DFT results

According to LDA, BaMoO4 in I41/amd has an average electron effective mass of 0.95 m₀. At the LDA level, rhombohedral H1 Ta1 Te2 in R3m, rhombohedral shows an average electron effective mass of 0.38 m₀. According to PBEsol, SrAg2S2 in I4/mmm has an average electron effective mass of 0.14 m₀. At the PBEsol level, triclinic Hf2 O5 S1 Zn2 in P1, triclinic shows an average electron effective mass of 0.35 m₀. At the HSE06 level, Ag2ZnSiS2TeSe in Cm shows an average electron effective mass of 0.18 m₀. According to LDA, tetragonal Cl2 I2 Mg1 Rb2 in I4/mmm, tetragonal has an average electron effective mass of 0.34 m₀. According to PBEsol, RbCdIrBr6 in P312 has an average electron effective mass of 2.25 m₀. According to r2SCAN, cubic ordered MgTe0.25Se0.75 in P-43m, cubic has an average electron effective mass of 0.26 m₀. At the r2SCAN+D3(BJ)-ATM level, triclinic Ag2 B1 Ga1 S1 Se3 in P1, triclinic shows an average electron effective mass of 0.16 m₀. According to LDA, rhombohedral Cd1 Mg1 O6 Sn2 in R3, rhombohedral has an average electron effective mass of 0.22 m₀. According to LDA, rhombohedral Rb1 Sc1 Se2 in R-3m, rhombohedral has an average electron effective mass of 0.56 m₀. According to LDA, triclinic As1 In1 S3 Se1 in P1, triclinic has an average electron effective mass of 0.84 m₀. According to rVV10, SrPb2O2F2 in C2/m has an average electron effective mass of 0.78 m₀. According to AM05, monoclinic Cd2 Mg1 S2 Se2 Zn1 in Pm, monoclinic has an average electron effective mass of 0.13 m₀. At the HSE06 level, rhombohedral Ba2 Bi1 O6 Sc1 in R-3, rhombohedral (remark: doubtful) shows an average electron effective mass of 0.53 m₀. At the GAM level, hexagonal Ag1 Rb1 Se1 in P63/mmc, hexagonal (remark: doubtful: the gap is so narrow that the bands may be inverted) shows an average electron effective mass of 0.05 m₀. At the rVV10 level, monoclinic S2 Si1 Sn1 Te2 in P21, monoclinic shows an average electron effective mass of 0.89 m₀. According to r2SCAN+rVV10, KRbCrH5 in Pmmm (remark: not the ground state; doubtful) has an average electron effective mass of 0.76 m₀. According to HSEsol, rhombohedral yttrium indate in R3c, rhombohedral has an average electron effective mass of 0.37 m₀. At the LDA level, rhombohedral Pb3 Se1 Sn2 Te4 in R3m, rhombohedral (remark: doubtful) shows an average electron effective mass of 0.12 m₀. According to PBEsol, tetragonal Au1 O4 Sb1 in I-4, tetragonal has an average electron effective mass of 0.49 m₀. At the LDA level, tetragonal Cs2 Mg1 Sn1 Te4 in I-42m, tetragonal shows an average electron effective mass of 0.38 m₀. At the EV93 level, HfZrSn2O8 in Immm shows an average electron effective mass of 0.40 m₀. At the HLE17 level, triclinic Al1 Cu2 In1 O1 Se3 in P1, triclinic shows an average electron effective mass of 0.16 m₀. At the r2SCAN level, monoclinic Au1 Cs1 P1 Rb1 in P21/m, monoclinic shows an average electron effective mass of 0.41 m₀. According to MS-PBEl, rhombohedral In1 La2 O6 Sc1 in R-3, rhombohedral has an average electron effective mass of 3.31 m₀. At the r2SCAN level, CaPbCdO2Cl2 in Cm (remark: doubtful) shows an average electron effective mass of 0.91 m₀. At the r2SCAN level, SrSc2S4 in I422 shows an average electron effective mass of 0.86 m₀. According to PBEsol, rhombohedral Cs1 K1 S1 in R-3m, rhombohedral has an average electron effective mass of 0.35 m₀. At the HSE06 level, trigonal Al2 N1 P1 in P3m1, trigonal shows an average electron effective mass of 0.22 m₀. At the MS1 level, orthorhombic O6 Pb2 Sc1 Ta1 in Amm2, orthorhombic shows an average electron effective mass of 0.36 m₀. At the PBEsol+D3 level, PbHg2ZnTe4 in Pmm2 shows an average electron effective mass of 0.18 m₀.